{"compound": "rocksalt strontium polonide", "system": "temperature: 300, carriers: holes, doping: 19", "method": "r2SCAN's bands with HSE06's correction to the gap (with spin-orbit coupling)", "calculated band gap with spin-orbit coupling [eV]": 1.54}